Relaxed structures from a DFT study of these cases:
- an O vacancy with Mg in place of Hf beside it near the interface of monoclinic HfO2(001) on amorphous SiO2
- an O vacancy near the interface of monoclinic HfO2(001) on amorphous SiO2

They can include metastable forms and reference structures, such as a clean host or a free molecule. Learned potentials proposed many of the starting structures, and made any amorphous part.

A periodic cell (Hf49MgO177Si39, charge +4), relaxed in r2SCAN:
266
Lattice="11.4649 0 0 0.1224 11.5557 0 0 0 26.6217" pbc="T T T"
O 0.544 4.076 0.039
O 10.511 1.813 0.099
O 2.874 8.628 0.126
O 7.941 8.807 0.111
O 3.478 11.319 0.078
O 1.136 6.74 0.17
O 6.149 4.116 0.255
O 2.797 2.273 0.518
O 9.638 5.263 0.52
O 0.566 9.308 0.475
O 7.44 0.261 0.621
Hf 5.635 11.375 0.717
O 5.391 6.928 0.818
Hf 9.984 8.979 0.994
Hf 3.464 6.762 1.085
Hf 0.791 2.207 1.211
Hf 7.764 4.46 1.222
Hf 9.162 0.756 1.404
Hf 4.699 3.157 1.396
Hf 0.106 5.537 1.58
Hf 2.401 10.092 1.561
Hf 6.81 7.942 1.663
O 1.196 0.295 1.782
O 8.288 2.642 1.765
O 3.601 4.843 1.759
O 5.847 9.684 1.872
O 10.645 7.33 2.008
O 5.469 1.402 2.346
O 7.742 6.123 2.442
O 10.13 10.647 2.409
O 0.903 3.745 2.54
O 3.285 8.337 2.586
O 10.801 1.709 2.726
O 8.596 8.626 2.718
O 6.29 3.979 2.791
O 1.717 6.255 2.761
O 3.872 10.935 2.761
O 3.539 2.807 3.235
O 10.319 5.078 3.212
O 8.142 0.525 3.271
O 1.229 9.698 3.256
O 5.895 7.551 3.491
Hf 7.126 2.25 3.68
Hf 2.605 4.574 3.701
Hf 9.489 6.935 3.714
Hf 0.322 11.522 3.666
Hf 4.837 9.315 3.759
Hf 3.958 1.01 4.042
Hf 1.759 7.901 4.139
Hf 8.66 10.269 4.103
Hf 10.853 3.31 4.15
Hf 6.315 5.641 4.157
O 1.931 0.712 4.431
O 4.313 5.365 4.445
O 6.649 10.008 4.446
O 8.843 2.998 4.482
O 11.222 7.502 4.583
O 5.855 1.277 5.03
O 1.299 3.586 5.097
O 8.214 5.895 5.097
O 10.544 10.512 5.068
O 3.632 8.213 5.153
O 11.14 1.432 5.333
O 6.586 3.739 5.365
O 2.046 6.031 5.388
O 8.948 8.357 5.373
O 4.364 10.687 5.356
O 3.581 1.996 5.903
O 10.479 4.36 5.937
O 1.349 8.962 5.914
O 8.268 11.275 5.926
O 5.95 6.536 6.039
Hf 1.582 1.681 6.299
Hf 8.468 4.017 6.326
Hf 3.922 6.309 6.349
Hf 6.272 10.93 6.298
Hf 10.843 8.583 6.356
Hf 9.897 0.386 6.719
Hf 5.304 2.701 6.706
Hf 0.756 5.003 6.776
Hf 7.689 7.321 6.769
Hf 3.089 9.623 6.753
O 8.98 2.216 7.146
O 4.325 4.468 7.106
O 6.677 9.082 7.065
O 2.153 11.423 7.118
O 11.344 6.822 7.262
O 6.197 1.004 7.669
O 1.63 3.301 7.706
O 8.558 5.619 7.745
O 3.985 7.909 7.737
O 10.882 10.243 7.688
O 0.074 1.236 7.948
O 6.998 3.582 7.974
O 2.422 5.862 8.016
O 9.363 8.151 8.041
O 4.768 10.48 7.962
O 8.818 0.054 8.526
O 4.242 2.361 8.534
O 1.981 9.23 8.511
O 11.117 4.64 8.614
O 6.648 7.015 8.65
Hf 7.889 1.838 8.902
Hf 3.282 4.137 8.945
Hf 5.644 8.771 8.919
Hf 1.067 11.072 8.947
Hf 10.23 6.463 9.049
Hf 4.692 0.549 9.312
Hf 0.098 2.789 9.383
Hf 7.08 5.179 9.36
Hf 2.464 7.468 9.379
Hf 9.446 9.818 9.368
O 7.423 9.479 9.645
O 2.724 0.101 9.775
O 5.071 4.908 9.756
O 9.562 2.371 9.96
O 0.505 6.998 9.999
O 11.339 9.866 10.226
O 6.6 0.834 10.271
O 1.954 3.106 10.291
O 8.946 5.337 10.348
O 4.362 7.716 10.318
O 0.424 0.922 10.518
O 7.252 3.331 10.559
O 2.804 5.537 10.609
O 5.16 10.159 10.587
O 9.644 7.894 10.805
O 4.277 1.651 11.055
O 2.078 8.786 11.084
O 9.057 10.886 11.148
O 11.163 3.803 11.265
Hf 7.176 10.425 11.427
Hf 9.119 3.705 11.528
Hf 4.735 5.91 11.519
O 6.727 6.158 11.454
Hf 2.289 1.158 11.55
Hf 0.093 8.207 11.696
Hf 6.029 2.209 11.804
Hf 3.745 9.349 11.845
Hf 1.477 4.545 11.948
Mg 10.469 0.192 12.031
O 5.063 3.992 12.406
Hf 8.319 7.095 12.425
O 7.332 8.789 12.451
O 3.32 11.147 12.46
O 1.49 6.818 12.609
O 6.165 0.17 12.797
O 2.543 2.943 12.791
O 11.38 9.994 12.773
O 4.051 7.584 12.92
O 0.826 0.537 12.956
O 7.684 2.695 13.053
O 9.263 4.939 13.11
O 3.289 5.248 13.244
O 10.447 7.09 13.191
Si 3.905 3.517 13.538
O 9.508 1.048 13.565
O 0.408 4.774 13.593
Si 2.779 6.77 13.59
O 4.83 2.014 13.679
Si 10.534 5.582 13.943
O 1.918 9.373 14.015
Si 0.968 10.801 13.99
Si 5.453 0.611 14.176
Si 8.353 1.824 14.265
O 8.008 6.944 14.392
O 6.861 0.97 15.033
O 11.121 10.635 15.007
O 4.653 11.229 15.047
O 1.842 0.077 15.11
O 3.776 3.688 15.116
O 2.596 7.174 15.137
O 10.413 5.395 15.536
Si 2.059 8.664 15.506
O 9.429 8.691 15.717
O 8.437 2.476 15.782
Si 8.266 7.541 15.865
Si 3.273 11.179 15.949
Si 10.738 9.512 16.137
O 0.616 8.597 16.197
O 3.051 9.62 16.349
O 6.891 8.12 16.444
Si 7.062 1.905 16.489
O 5.861 2.947 16.566
Si 4.444 3.777 16.566
O 4.712 5.332 16.827
O 8.754 6.514 17.037
Si 10.143 5.688 17.114
O 3.404 0.564 17.208
O 10.482 10.284 17.507
O 3.389 3.16 17.605
O 4.576 7.859 17.58
O 11.366 6.595 17.659
O 7.123 0.959 17.762
Si 6.061 8.493 17.771
O 6.197 10.105 17.81
Si 4.109 6.346 17.939
O 2.511 6.203 18.007
O 10.043 4.46 18.186
Si 3.02 1.734 18.267
O 1.465 1.633 18.653
Si 1.09 6.415 18.745
Si 7.011 11.175 18.709
Si 10.1 10.596 19.049
O 6.581 7.897 19.201
O 8.486 10.695 19.166
O 4.831 5.916 19.318
O 10.71 0.404 19.459
O 3.974 1.579 19.537
O 1.237 7.74 19.628
Si 10.725 4.333 19.689
O 0.657 5.162 19.669
Si 0.397 1.455 19.867
O 10.688 9.414 19.98
O 6.052 11.411 19.974
O 11.073 2.827 20.1
Si 6.075 6.623 20.073
O 7.316 5.617 20.276
Si 0.678 8.931 20.521
O 1.791 10.119 20.461
Si 4.798 0.784 20.662
O 9.741 4.902 20.843
O 1.207 0.996 21.208
O 5.695 1.831 21.478
Si 8.276 5.085 21.468
O 3.806 11.533 21.546
O 5.463 6.965 21.55
Si 2.204 11.226 21.585
O 7.668 3.666 22.027
O 5.139 4.311 21.965
O 0.519 8.477 22.07
Si 6.17 3.104 22.311
Si 5.006 5.805 22.581
O 8.284 6.203 22.675
O 1.722 10.609 23.033
O 3.532 5.953 23.184
Si 0.767 9.328 23.412
O 6.047 2.583 23.861
O 5.984 5.839 23.877
Si 7.389 6.591 23.975
O 10.811 9.772 24.034
O 10.14 0.674 24.332
O 1.688 4.686 24.33
O 7.11 8.157 24.259
O 11.242 2.965 24.403
O 8.289 10.393 24.496
O 3.566 1.458 24.592
Si 3.181 5.195 24.568
O 1.393 8.387 24.573
O 10.696 5.483 24.746
Si 9.814 10.749 24.803
Si 4.829 2.483 24.884
O 4.111 3.928 24.977
Si 0.32 4.342 25.045
Si 11.106 1.593 25.191
O 8.124 6.009 25.314
Si 7.287 9.392 25.287
O 1.145 1.058 25.666
O 5.974 10.205 25.738
O 3.314 6.196 25.807
Si 9.667 6.178 25.765
Si 2.776 1.088 25.96
O 10.123 7.691 26.015
Si 1.395 8.227 26.162
O 5.252 1.854 26.356
O 9.922 10.758 26.447

A periodic cell (Hf49MgO177Si39, charge +4), relaxed in r2SCAN:
266
Lattice="11.4649 0 0 0.1224 11.5557 0 0 0 26.6217" pbc="T T T"
O 0.591 4.04 0.01
O 10.552 1.753 0.114
O 2.865 8.452 0.119
O 8.182 8.691 0.062
O 3.527 11.233 0.085
O 6.306 4.084 0.377
O 0.652 9.338 0.415
O 9.699 5.155 0.466
O 2.85 2.211 0.597
O 5.549 7.027 0.595
O 7.507 0.204 0.662
Hf 5.737 11.347 0.787
Hf 3.722 6.76 1.144
Hf 10.1 9.046 1.074
Hf 0.849 2.144 1.224
Hf 7.883 4.385 1.341
Hf 9.183 0.723 1.422
Hf 4.846 3.116 1.435
Hf 0.162 5.463 1.593
Hf 6.935 7.9 1.637
Hf 2.495 10.048 1.56
O 1.294 0.239 1.812
O 8.43 2.588 1.899
O 3.886 4.881 1.889
O 10.702 7.27 1.942
O 6.059 9.66 1.977
O 5.583 1.389 2.431
O 10.232 10.609 2.405
O 1.005 3.72 2.529
O 7.851 6.121 2.458
O 1.8 6.249 2.618
O 3.411 8.322 2.579
O 8.71 8.606 2.743
O 4.007 10.895 2.749
O 10.92 1.663 2.759
O 6.439 3.93 2.915
O 10.389 5.015 3.157
O 1.321 9.649 3.231
O 8.232 0.455 3.323
O 3.627 2.78 3.263
O 5.908 7.442 3.405
Hf 2.736 4.553 3.684
Hf 9.571 6.905 3.715
Hf 0.447 11.495 3.683
Hf 7.267 2.2 3.773
Hf 4.979 9.281 3.775
Hf 4.094 0.984 4.068
Hf 1.873 7.87 4.128
Hf 10.967 3.26 4.177
Hf 6.407 5.613 4.21
Hf 8.754 10.222 4.155
O 2.061 0.678 4.437
O 11.333 7.48 4.519
O 8.977 2.925 4.584
O 4.424 5.271 4.552
O 6.774 9.88 4.561
O 10.645 10.484 5.046
O 5.983 1.226 5.105
O 1.414 3.56 5.093
O 8.317 5.86 5.108
O 3.761 8.169 5.172
O 11.26 1.397 5.336
O 2.152 6.02 5.339
O 9.062 8.306 5.376
O 4.493 10.657 5.364
O 6.735 3.701 5.5
O 3.721 1.989 5.932
O 10.598 4.351 5.927
O 1.475 8.931 5.876
O 8.385 11.242 5.988
O 6.05 6.57 6.057
Hf 1.714 1.655 6.295
Hf 10.969 8.562 6.324
Hf 8.608 3.98 6.411
Hf 4.023 6.297 6.395
Hf 6.385 10.892 6.366
Hf 10.02 0.369 6.741
Hf 5.429 2.667 6.791
Hf 0.881 5.006 6.763
Hf 7.796 7.288 6.801
Hf 3.228 9.577 6.764
O 2.287 11.382 7.079
O 4.517 4.482 7.191
O 11.428 6.793 7.203
O 6.851 9.069 7.191
O 9.129 2.199 7.262
O 10.98 10.222 7.618
O 1.77 3.294 7.704
O 6.353 0.974 7.759
O 8.655 5.603 7.765
O 4.142 7.888 7.823
O 0.221 1.226 7.896
O 2.531 5.872 8.002
O 9.469 8.122 8.003
O 4.897 10.455 7.978
O 7.162 3.529 8.178
O 2.103 9.207 8.467
O 8.983 0.03 8.639
O 4.368 2.345 8.589
O 11.232 4.632 8.577
O 6.786 6.978 8.746
Hf 1.204 11.029 8.895
Hf 8.053 1.795 9.023
Hf 3.423 4.153 8.962
Hf 10.334 6.442 9.036
Hf 5.797 8.758 9.017
Hf 4.826 0.518 9.347
Hf 0.309 2.813 9.315
Hf 9.515 9.706 9.325
Hf 7.22 5.163 9.505
Hf 2.579 7.513 9.486
O 2.861 0.127 9.75
O 7.513 9.58 9.794
O 5.214 4.778 9.912
O 0.572 7.13 9.908
O 9.778 2.218 10.091
O 11.391 9.928 10.117
O 2.127 3.124 10.285
O 6.757 0.775 10.398
O 0.613 0.963 10.369
O 9.106 5.289 10.358
O 4.497 7.681 10.507
O 2.931 5.536 10.565
O 5.256 10.192 10.581
O 9.705 7.883 10.685
O 7.494 3.236 10.917
O 2.154 8.912 11.041
O 4.457 1.556 11.147
O 11.389 3.87 11.187
O 9.279 10.678 11.343
Mg 10.503 0.624 11.481
Hf 2.313 1.218 11.509
O 6.822 6.087 11.515
Hf 9.45 3.671 11.647
Hf 4.813 5.857 11.573
Hf 0.1 8.398 11.58
Hf 7.112 10.433 11.697
Hf 6.182 2.057 11.943
Hf 3.815 9.573 11.933
Hf 1.632 4.642 12.014
O 1.452 6.871 12.304
Hf 8.43 7.058 12.446
O 7.425 8.721 12.406
O 10.202 10.079 12.352
O 2.933 11.195 12.474
O 5.19 3.845 12.564
O 2.657 2.95 12.836
O 0.462 0.806 12.86
O 9.528 2.014 13.003
O 7.485 0.605 13.057
O 9.297 5.008 13.138
O 5.467 10.67 13.106
O 3.346 5.602 13.183
O 10.486 7.174 13.16
O 3.73 8.113 13.288
Si 2.561 7.021 13.491
Si 4.088 3.168 13.587
O 0.453 4.85 13.581
O 4.89 1.68 13.71
O 0.838 9.778 13.789
Si 10.599 5.689 13.937
Si 8.741 1.061 14.047
Si 0.392 11.375 14.069
Si 4.95 0.102 14.33
O 7.982 7.059 14.388
O 10.11 11.401 14.642
O 1.659 7.4 14.808
O 3.975 3.778 15.024
O 3.674 11.28 14.977
Si 1.068 8.849 15.196
O 1.027 0.256 15.428
O 8.152 1.614 15.442
O 6.015 0.224 15.517
O 10.397 5.585 15.521
O 8.466 9.417 15.543
Si 7.989 7.833 15.791
O 11.026 9.011 15.755
Si 9.854 10.11 15.897
Si 2.507 11.125 16.064
O 2.121 9.557 16.187
Si 6.771 1.388 16.353
O 5.935 2.773 16.439
Si 4.536 3.613 16.532
O 6.559 7.866 16.507
O 8.969 7.187 16.915
Si 10.17 6.118 17.031
O 4.718 5.111 17.072
O 3.365 2.811 17.279
O 9.964 10.822 17.308
O 2.857 0.209 17.437
O 11.501 6.897 17.522
O 4.345 7.747 17.659
O 7.021 0.829 17.834
Si 5.834 8.385 17.854
O 6.09 9.977 17.915
O 2.407 5.991 18.02
Si 3.991 6.2 18.039
O 9.895 4.931 18.122
Si 2.827 1.63 18.227
O 1.292 1.86 18.622
Si 1.078 6.572 18.717
Si 6.863 11.092 18.81
Si 9.917 10.776 18.955
O 6.335 7.843 19.311
O 8.343 10.657 19.34
O 10.524 0.56 19.453
O 3.844 1.581 19.455
O 4.567 5.901 19.517
O 1.394 7.923 19.533
Si 10.538 4.597 19.602
O 10.749 9.524 19.573
O 0.432 5.472 19.707
Si 0.189 1.668 19.793
O 10.86 3.052 19.877
O 5.869 11.404 20.043
Si 5.827 6.609 20.228
Si 0.679 9.124 20.32
O 7.066 5.596 20.355
O 1.699 10.387 20.361
Si 4.655 0.876 20.653
O 9.548 4.998 20.805
O 1.005 1.245 21.149
O 5.551 1.974 21.409
Si 8.117 5.13 21.481
Si 2.013 11.484 21.528
O 3.493 0.208 21.593
O 5.301 6.977 21.736
O 0.431 8.684 21.88
O 7.516 3.739 22.105
O 4.928 4.36 22.203
Si 6.019 3.16 22.368
O 8.249 6.29 22.637
Si 4.934 5.852 22.841
O 1.468 10.843 22.946
Si 0.668 9.458 23.274
O 3.589 6.118 23.671
O 5.96 2.557 23.887
O 6.076 5.814 23.992
Si 7.418 6.667 23.963
O 10.698 9.636 24.012
O 7.104 8.212 24.242
O 10.211 0.574 24.329
O 1.78 4.482 24.285
O 11.349 2.783 24.382
O 1.5 8.626 24.422
O 3.534 1.506 24.649
O 10.696 5.228 24.608
O 8.247 10.448 24.563
Si 9.798 10.694 24.82
Si 3.126 5.137 24.869
Si 4.819 2.479 24.993
Si 0.398 4.17 24.988
Si 11.17 1.458 25.227
O 4.179 3.958 25.284
O 8.264 6.184 25.275
Si 7.328 9.369 25.344
Si 9.765 5.944 25.673
O 1.193 0.956 25.767
O 6 10.046 25.909
Si 2.834 1.036 26.026
O 10.564 7.434 25.977
Si 1.439 8.351 25.99
O 2.777 5.982 26.194
O 0.491 6.904 26.246
O 5.28 1.776 26.415
O 9.998 10.696 26.442

A periodic cell (Hf49MgO177Si39, charge +2), relaxed in r2SCAN:
266
Lattice="11.4649 0 0 0.1224 11.5557 0 0 0 26.6217" pbc="T T T"
O 0.537 4.05 0.03
O 10.479 1.814 0.093
O 2.874 8.61 0.076
O 7.932 8.828 0.123
O 3.434 11.288 0.086
O 1.166 6.7 0.195
O 6.112 4.129 0.291
O 2.768 2.26 0.498
O 9.641 5.252 0.545
O 0.578 9.275 0.489
O 7.435 0.231 0.614
O 5.461 6.974 0.743
Hf 5.663 11.374 0.662
Hf 3.549 6.746 0.919
Hf 9.99 8.98 0.968
Hf 0.769 2.194 1.201
Hf 7.73 4.459 1.216
Hf 9.111 0.752 1.387
Hf 4.692 3.154 1.36
Hf 2.388 10.057 1.533
Hf 0.121 5.546 1.561
O 3.585 4.867 1.747
Hf 6.813 7.964 1.669
O 1.178 0.277 1.785
O 8.284 2.654 1.802
O 5.828 9.695 1.883
O 10.632 7.325 2.016
O 5.448 1.414 2.354
O 10.115 10.652 2.415
O 0.889 3.736 2.528
O 7.732 6.126 2.454
O 3.267 8.313 2.557
O 10.798 1.705 2.732
O 8.602 8.628 2.733
O 6.274 3.985 2.811
O 1.644 6.232 2.83
O 3.827 10.92 2.786
O 3.495 2.797 3.21
O 10.308 5.073 3.226
O 8.12 0.513 3.277
O 1.211 9.681 3.258
O 5.868 7.537 3.491
Hf 0.309 11.505 3.642
Hf 7.114 2.245 3.657
Hf 2.593 4.573 3.673
Hf 9.483 6.922 3.699
Hf 4.811 9.302 3.734
Hf 3.948 1.01 4.007
Hf 10.833 3.309 4.124
Hf 6.302 5.644 4.143
Hf 1.746 7.89 4.111
Hf 8.651 10.263 4.091
O 1.916 0.7 4.436
O 8.831 2.976 4.507
O 4.301 5.335 4.465
O 6.637 9.989 4.45
O 11.207 7.496 4.604
O 5.836 1.257 5.028
O 1.277 3.571 5.092
O 8.196 5.877 5.108
O 3.61 8.192 5.148
O 10.534 10.49 5.093
O 11.119 1.413 5.333
O 6.572 3.719 5.381
O 2.034 6.012 5.417
O 8.934 8.339 5.392
O 4.349 10.663 5.363
O 3.566 2.007 5.882
O 10.465 4.346 5.94
O 1.334 8.962 5.92
O 8.258 11.267 5.927
O 5.934 6.53 6.045
Hf 1.569 1.687 6.261
Hf 8.458 3.991 6.315
Hf 3.91 6.274 6.339
Hf 6.26 10.911 6.277
Hf 10.835 8.563 6.354
Hf 9.889 0.364 6.709
Hf 5.288 2.678 6.691
Hf 3.082 9.595 6.73
Hf 0.74 4.984 6.766
Hf 7.675 7.297 6.757
O 4.327 4.451 7.135
O 6.67 9.062 7.077
O 2.182 11.433 7.138
O 8.979 2.194 7.169
O 11.322 6.801 7.276
O 6.182 0.989 7.668
O 1.619 3.288 7.708
O 3.967 7.889 7.735
O 8.547 5.601 7.754
O 10.881 10.219 7.759
O 0.071 1.222 7.928
O 6.993 3.559 7.992
O 2.411 5.829 8.032
O 4.756 10.453 7.968
O 9.339 8.137 8.058
O 8.771 0.019 8.504
O 4.209 2.323 8.528
O 1.957 9.211 8.507
O 11.084 4.601 8.607
O 6.639 6.98 8.666
Hf 7.869 1.815 8.901
Hf 5.63 8.735 8.904
Hf 1.106 11.092 8.89
Hf 3.266 4.106 8.954
Hf 10.176 6.406 9.033
Hf 4.675 0.523 9.3
Hf 9.369 9.816 9.347
Hf 0.089 2.768 9.375
Hf 7.073 5.141 9.375
Hf 2.465 7.445 9.355
O 7.408 9.445 9.655
O 2.732 0.002 9.829
O 5.069 4.866 9.786
O 9.558 2.287 9.993
O 0.491 6.905 9.985
O 6.557 0.801 10.266
O 1.934 3.071 10.296
O 4.358 7.671 10.306
O 11.306 9.831 10.277
O 8.928 5.246 10.359
O 0.435 0.884 10.482
O 7.247 3.264 10.567
O 2.8 5.49 10.633
O 5.164 10.12 10.585
O 9.633 7.782 10.813
O 4.227 1.622 11.052
O 2.058 8.684 11.062
O 9.02 10.917 11.131
O 11.146 3.77 11.263
Hf 7.162 10.397 11.44
Hf 4.711 5.889 11.524
O 6.71 6.129 11.496
Hf 2.257 1.093 11.582
Hf 9.101 3.603 11.574
Hf 0.111 7.976 11.673
O 11.333 10.006 11.739
Hf 5.968 2.18 11.785
Hf 3.704 9.355 11.793
Mg 10.476 0.365 11.948
Hf 1.446 4.491 11.967
O 4.992 3.958 12.386
Hf 8.331 7.045 12.436
O 7.373 8.761 12.454
O 3.286 11.102 12.509
O 1.485 6.712 12.59
O 6.168 0.152 12.809
O 2.516 2.915 12.808
O 3.978 7.635 12.945
O 0.743 0.599 13.014
O 7.445 2.854 13.133
O 9.242 4.881 13.125
O 10.481 7.007 13.215
O 9.501 1.533 13.284
O 3.311 5.259 13.329
Si 3.876 3.486 13.545
O 0.392 4.676 13.626
Si 2.739 6.769 13.602
O 4.79 1.969 13.677
Si 10.524 5.489 13.963
O 1.564 9.642 14.046
Si 5.476 0.609 14.194
Si 8.311 2.022 14.207
Si 1.035 11.229 14.296
O 8.128 6.975 14.423
O 6.91 1 15.006
O 11.042 10.981 15.001
O 3.744 3.606 15.128
O 2.352 7.325 15.064
O 4.736 11.24 15.145
O 2.004 0.338 15.305
Si 1.834 8.815 15.459
O 10.358 5.291 15.557
O 9.289 9.05 15.56
O 8.461 2.523 15.771
Si 8.38 7.704 15.831
Si 10.597 9.833 16.084
Si 3.372 11.195 16.07
O 0.424 8.838 16.231
O 2.979 9.634 16.268
Si 7.093 1.907 16.472
O 5.885 2.945 16.55
Si 4.451 3.748 16.549
O 6.94 8.021 16.463
O 4.692 5.321 16.738
O 9.116 6.882 17.036
Si 10.306 5.791 17.099
O 3.571 0.454 17.408
O 0.254 6.48 17.472
O 10.299 10.529 17.489
O 3.432 3.103 17.606
O 4.671 7.848 17.639
O 7.153 0.962 17.744
Si 6.174 8.457 17.801
O 6.344 10.064 17.793
Si 4.264 6.308 17.953
O 2.703 6.148 18.219
Si 3.092 1.707 18.345
O 10.065 4.68 18.28
O 1.524 1.557 18.662
Si 7.024 11.196 18.723
Si 1.228 6.457 18.761
Si 10.077 10.711 19.08
O 5.13 5.776 19.201
O 6.711 7.875 19.231
O 8.473 10.807 19.318
O 10.709 0.493 19.537
O 1.271 7.868 19.513
O 3.98 1.711 19.67
Si 10.788 4.444 19.752
O 0.681 5.327 19.771
Si 0.45 1.5 19.889
O 10.719 9.484 19.91
O 5.944 11.399 19.888
O 11.207 2.925 20.019
Si 6.234 6.565 20.075
O 7.487 5.603 20.344
Si 0.703 9.006 20.477
O 1.807 10.203 20.457
Si 4.819 0.809 20.707
O 9.847 4.867 20.994
O 1.239 1.059 21.25
O 5.85 1.756 21.485
O 5.49 6.883 21.49
O 3.7 0.012 21.594
Si 8.37 5.059 21.589
Si 2.215 11.27 21.626
O 5.227 4.235 21.921
O 0.542 8.51 22.014
O 7.746 3.636 22.123
Si 6.244 3.046 22.352
Si 5.036 5.726 22.537
O 8.335 6.19 22.768
O 1.718 10.607 23.043
O 3.54 5.838 23.075
Si 0.747 9.319 23.403
O 5.994 5.797 23.842
O 6.038 2.506 23.876
Si 7.378 6.57 24.037
O 10.779 9.78 23.97
O 10.113 0.67 24.326
O 1.674 4.712 24.322
O 7.094 8.13 24.288
O 11.254 2.946 24.393
Si 3.197 5.168 24.521
O 8.273 10.378 24.502
O 3.517 1.394 24.566
O 1.335 8.361 24.569
O 10.659 5.446 24.755
Si 9.8 10.736 24.806
Si 4.785 2.415 24.873
O 4.087 3.862 24.905
Si 0.32 4.332 25.042
Si 11.083 1.582 25.192
Si 7.264 9.388 25.302
O 8.095 5.978 25.378
O 1.112 1.028 25.674
O 3.448 6.201 25.684
O 5.926 10.169 25.712
Si 9.658 6.163 25.791
Si 2.751 1.055 25.957
O 10.115 7.674 26.016
Si 1.377 8.179 26.169
O 5.198 1.801 26.344
O 9.962 10.741 26.432
